Computed values

At the LAK on r2SCAN geometries level, an O atom (bonded to 1 In and 2 Zn at 1.85 to 2.08 Å) in a-InGaZnO₄ obtained at a quenching rate of 270 K ps⁻¹ (defect-free quenched configuration #2) (remark: such values missed their lab check; a learned potential made the glass) shows a ¹⁷O quadrupolar coupling constant C_Q of 2.90 MHz.